We ran r2SCAN+U on the (001) surface plane of monoclinic MnNbO4 (C2/m, #12) (terminated by O over O and MnO) and found that its mean in-plane tensile surface stress is 2.7 N/m.